DFT results

Crystal & Symmetry & Functional & Result \\
\hline
BaNa$_{2}$O$_{4}$Pb & I$\bar{4}$2m & r2SCAN & largest longitudinal e 1.24 C/m²; size of hydrostatic d 0.0 pC/N; largest thickness coupling k2 14.6 %; largest shear thickness coupling k2 70.3 %; largest clamped film e31f 3.25 C/m²; largest harvesting figure 57.6 GPa \\
CoMnO$_{7}$P$_{2}$ & P1 & r2SCAN+U and HSE06 & largest longitudinal e 0.65 C/m²; largest longitudinal d 10.2 pC/N; largest shear d 19.8 pC/N; size of hydrostatic d 2.2 pC/N; largest longitudinal g 101 mV m/N; largest thickness coupling k2 2.2 % \\
PdSSn & Pca2$_{1}$ & r2SCAN & largest longitudinal e 0.31 C/m²; largest longitudinal d 2.7 pC/N; largest shear d 5.5 pC/N; size of hydrostatic d 1.1 pC/N; largest longitudinal g 8.6 mV m/N; largest thickness coupling k2 0.2 % \\
Mg2InSbN4 & Pmn21 & r2SCAN & largest longitudinal e 1.24 C/m²; largest longitudinal d 8.4 pC/N; largest shear d 11.2 pC/N; size of hydrostatic d 0.8 pC/N; largest longitudinal g 78.8 mV m/N; largest thickness coupling k2 7.1 % \\
HfO$_{7}$Si$_{2}$Sr & C2 & r2SCAN & largest longitudinal e 0.71 C/m²; largest longitudinal d 3.6 pC/N; largest shear d 9.7 pC/N; size of hydrostatic d 1.4 pC/N; largest longitudinal g 36.6 mV m/N; largest thickness coupling k2 2.2 % \\
PtGeSe & Pca21 & r2SCAN & largest longitudinal e 0.26 C/m²; largest longitudinal d 1.8 pC/N; largest shear d 3.4 pC/N; size of hydrostatic d 0.4 pC/N; largest longitudinal g 8.2 mV m/N; largest thickness coupling k2 0.1 % \\
tetragonal ruthenium sesquisilicide & P$\bar{4}$c2 & r2SCAN & largest longitudinal e 2.24 C/m²; largest longitudinal d 9.6 pC/N; largest shear d 34.4 pC/N; size of hydrostatic d 0.0 pC/N; largest longitudinal g 10.4 mV m/N; largest thickness coupling k2 1.5 % \\
Li2Ga2GeS6 & Fdd2 & r2SCAN & largest longitudinal e 0.21 C/m²; largest longitudinal d 8.2 pC/N; largest shear d 20.2 pC/N; size of hydrostatic d 0.7 pC/N; largest longitudinal g 94.5 mV m/N; largest thickness coupling k2 0.9 % \\
MgS$_{3}$Zn$_{2}$ & Imm2 & r2SCAN & largest longitudinal e 0.23 C/m²; largest longitudinal d 2.9 pC/N; largest shear d 5.4 pC/N; size of hydrostatic d 0.1 pC/N; largest longitudinal g 40.9 mV m/N; largest thickness coupling k2 0.6 % \\
Ca(SCN)$_{2}$·4H$_{2}$O & P3$_{2}$21 & r2SCAN+rVV10 and r2SCAN & largest longitudinal e 0.02 C/m²; largest longitudinal d 1.6 pC/N; largest shear d 3.1 pC/N; size of hydrostatic d 0.0 pC/N; largest longitudinal g 36.4 mV m/N; largest thickness coupling k2 0.0 % \\
Hg$_{3}$MgTe$_{4}$ & I$\bar{4}$2m & r2SCAN+rVV10 and r2SCAN & largest longitudinal e 0.10 C/m²; largest longitudinal d 2.7 pC/N; largest shear d 4.8 pC/N; size of hydrostatic d 0.0 pC/N; largest longitudinal g 17.5 mV m/N; largest thickness coupling k2 0.1 % \\
Ag$_{2}$S$_{4}$SiSn & Pmn2$_{1}$ & r2SCAN & largest longitudinal e 0.45 C/m²; size of hydrostatic d 2.3 pC/N; largest thickness coupling k2 2.6 %; largest clamped film e31f 0.51 C/m²; largest harvesting figure 2.9 GPa \\
AsNi$_{2}$O$_{6}$Zn & P1 & r2SCAN+U and HSE06 & largest longitudinal e 1.60 C/m²; largest longitudinal d 13.9 pC/N; largest shear d 26.7 pC/N; size of hydrostatic d 3.5 pC/N; largest longitudinal g 94.8 mV m/N; largest thickness coupling k2 7.3 % \\
AgAlIn$_{4}$Te$_{8}$ & P$\bar{4}$2m & r2SCAN+rVV10 and r2SCAN & largest longitudinal e 0.19 C/m²; largest longitudinal d 4.8 pC/N; largest shear d 8.9 pC/N; size of hydrostatic d 0.0 pC/N; largest longitudinal g 44.5 mV m/N; largest thickness coupling k2 0.6 % \\
CsMoO$_{3}$(IO$_{3}$) (cesium molybdenyl iodate) & Pna2$_{1}$ & r2SCAN & largest longitudinal e 2.49 C/m²; largest longitudinal d 35.2 pC/N; largest shear d 31.7 pC/N; size of hydrostatic d 19.1 pC/N; largest longitudinal g 138 mV m/N; largest thickness coupling k2 31.2 % \\
YAs3O9 & Cc & r2SCAN & largest longitudinal e 0.24 C/m²; largest longitudinal d 6.1 pC/N; largest shear d 10.2 pC/N; size of hydrostatic d 4.4 pC/N; largest longitudinal g 107 mV m/N; largest thickness coupling k2 1.6 % \\
Bi$_{6}$FeNb$_{3}$O$_{18}$ & P1 & r2SCAN+U and HSE06 & largest longitudinal e 5.41 C/m²; largest longitudinal d 50.6 pC/N; largest shear d 93.1 pC/N; size of hydrostatic d 43.1 pC/N; largest longitudinal g 67.2 mV m/N; largest thickness coupling k2 33.5 % \\
BiO$_{3}$Rb$_{3}$ & P2$_{1}$3 & r2SCAN & largest longitudinal e 0.11 C/m²; largest longitudinal d 5.6 pC/N; largest shear d 9.6 pC/N; size of hydrostatic d 0.0 pC/N; largest longitudinal g 82.4 mV m/N; largest thickness coupling k2 0.6 % \\
BaGaNO & Pca2$_{1}$ & r2SCAN & largest longitudinal e 0.35 C/m²; largest longitudinal d 3.9 pC/N; largest shear d 9.7 pC/N; size of hydrostatic d 1.5 pC/N; largest longitudinal g 23.7 mV m/N; largest thickness coupling k2 0.5 % \\
MgS (magnesium sulfide) & R3m & r2SCAN & largest longitudinal e 0.43 C/m²; largest longitudinal d 7.1 pC/N; largest shear d 10.8 pC/N; size of hydrostatic d 0.3 pC/N; largest longitudinal g 117 mV m/N; largest thickness coupling k2 3.2 % \\
Al$_{2}$S$_{3}$SeZn & P1 & r2SCAN & largest longitudinal e 0.20 C/m²; largest longitudinal d 2.1 pC/N; largest shear d 3.5 pC/N; size of hydrostatic d 0.3 pC/N; largest longitudinal g 32.0 mV m/N; largest thickness coupling k2 0.5 % \\
CaZnNiF6 & P42nm & r2SCAN+U and HSE06 & largest longitudinal e 0.01 C/m²; largest longitudinal d 0.2 pC/N; largest shear d 0.6 pC/N; size of hydrostatic d 0.0 pC/N; largest longitudinal g 4.3 mV m/N; largest thickness coupling k2 0.0 % \\
C$_{2}$CaO$_{6}$Sr & Pmc2$_{1}$ & r2SCAN & largest longitudinal e 0.20 C/m²; largest longitudinal d 4.7 pC/N; largest shear d 7.3 pC/N; size of hydrostatic d 1.1 pC/N; largest longitudinal g 80.3 mV m/N; largest thickness coupling k2 0.4 % \\
AlCu$_{2}$InSe$_{4}$ & I$\bar{4}$ & r2SCAN & largest longitudinal e 0.13 C/m²; largest longitudinal d 1.8 pC/N; largest shear d 3.6 pC/N; size of hydrostatic d 0.0 pC/N; largest longitudinal g 18.1 mV m/N; largest thickness coupling k2 0.2 % \\
CuSe$_{2}$Y & P3m1 & r2SCAN & largest longitudinal e 0.33 C/m²; largest longitudinal d 4.2 pC/N; largest shear d 8.3 pC/N; size of hydrostatic d 1.7 pC/N; largest longitudinal g 31.3 mV m/N; largest thickness coupling k2 0.7 % \\
Al$_{2}$AuCuO$_{4}$ & P$\bar{6}$m2 & r2SCAN & largest longitudinal e 0.05 C/m²; largest longitudinal d 0.2 pC/N; largest shear d 0.5 pC/N; size of hydrostatic d 0.0 pC/N; largest longitudinal g 2.2 mV m/N; largest thickness coupling k2 0.0 % \\
Al$_{2}$MgSe$_{4}$ & I$\bar{4}$2m & r2SCAN+rVV10 and r2SCAN & largest longitudinal e 0.20 C/m²; largest longitudinal d 3.4 pC/N; largest shear d 6.9 pC/N; size of hydrostatic d 0.0 pC/N; largest longitudinal g 51.0 mV m/N; largest thickness coupling k2 0.7 % \\
ZnGeTeO6 & P312 & r2SCAN & largest longitudinal e 0.01 C/m²; largest longitudinal d 0.2 pC/N; largest shear d 1.6 pC/N; size of hydrostatic d 0.0 pC/N; largest longitudinal g 1.4 mV m/N; largest thickness coupling k2 0.0 % \\
F$_{10}$NaSb$_{3}$ & P6$_{3}$ & r2SCAN & largest longitudinal e 0.65 C/m²; largest longitudinal d 27.9 pC/N; largest shear d 28.1 pC/N; size of hydrostatic d 24.2 pC/N; largest longitudinal g 458 mV m/N; largest thickness coupling k2 28.4 % \\
F$_{13}$KSb$_{4}$ & I$\bar{4}$ & r2SCAN & largest longitudinal e 0.34 C/m²; largest longitudinal d 17.1 pC/N; largest shear d 47.6 pC/N; size of hydrostatic d 0.0 pC/N; largest longitudinal g 116 mV m/N; largest thickness coupling k2 2.1 % \\
AlCoFeO$_{4}$ & P4$_{1}$22 & r2SCAN+U and HSE06 & largest longitudinal e 0.00 C/m²; largest longitudinal d 0.0 pC/N; largest shear d 0.1 pC/N; size of hydrostatic d 0.0 pC/N; largest longitudinal g 0.0 mV m/N; largest thickness coupling k2 0.0 % \\
Al$_{7}$GaN$_{8}$ & Cm & r2SCAN & largest longitudinal e 1.37 C/m²; largest longitudinal d 4.5 pC/N; largest shear d 5.5 pC/N; size of hydrostatic d 0.7 pC/N; largest longitudinal g 50.1 mV m/N; largest thickness coupling k2 5.5 % \\